Crystal, Case, Functional, Remark, "Change in ideal work of separation per segregant atom, Rice-Wang thermodynamic model, segregant remaining at its as-fractured site (negative if embrittling) [eV]", "Change in ideal work of separation per area, solute remaining where cleavage leaves it [J m-2]"
Na-doped Σ5 (210)[001] symmetric tilt grain boundary of bcc Mo, one solute atom per 0.89 nm², DFT-r2SCAN, only its sign was checked against measurements, -1.92, -0.35